Computed values

titanium nitride (TiN) (Fm-3m), migration of the chlorine interstitial, at rest Cl takes a site of N and pushes that atom out, under 1 bar of Cl2, as if the solution stayed dilute and no compound formed / r²SCAN+rVV10 + harmonic transition-state theory on rescaled r²SCAN geometries and vibrations (remark: not checked against measurements; the small cell strains the interstitial, raising its energy; the small cell strains the saddle, raising its energy) / common logarithm of the permeability coefficient in atoms per metre per second at 100 °C -134.1 / common logarithm of the permeability coefficient in atoms per metre per second at 400 °C -66.5 / common logarithm of the permeability coefficient in atoms per metre per second at 800 °C -35.2
vanadium nitride (VN) (P-6m2), migration of the hydrogen interstitial, direction of maximum diffusivity [001], in H₂ at 1 bar, extrapolated from infinite dilution, quantum tunneling and compound phases not considered / r²SCAN+rVV10 + harmonic transition-state theory on rescaled r²SCAN geometries and vibrations (remark: not checked against measurements) / common logarithm of the permeability coefficient in atoms per metre per second at 100 °C -5.3 / common logarithm of the permeability coefficient in atoms per metre per second at 400 °C 5.9 / common logarithm of the permeability coefficient in atoms per metre per second at 800 °C 11.1
titanium silicide (TiSi₂) (Fddd), migration of the nitrogen interstitial, along the fastest axis [010], indexed with a shortest and c longest, NH₃ and H₂ each at 1 bar, dilute limit assumed, formation of compound phases excluded / r²SCAN + harmonic transition-state theory (remark: not checked against measurements) / common logarithm of the permeability coefficient in atoms per metre per second at 100 °C -6.6 / common logarithm of the permeability coefficient in atoms per metre per second at 400 °C 6.9 / common logarithm of the permeability coefficient in atoms per metre per second at 800 °C 13.4
tantalum nitride (TaN) (P-6m2), migration of the carbon interstitial, at rest C takes a site of N and pushes that atom out, in the fastest direction, within the (001) plane, under 1 bar each of CH4 and H2, as if the solution stayed dilute and no compound formed / RPBE + harmonic transition-state theory on rescaled r²SCAN geometries and vibrations (remark: not checked against measurements; a lower path may have been missed) / common logarithm of the permeability coefficient in atoms per metre per second at 100 °C -92.7 / common logarithm of the permeability coefficient in atoms per metre per second at 400 °C -38.9 / common logarithm of the permeability coefficient in atoms per metre per second at 800 °C -13.7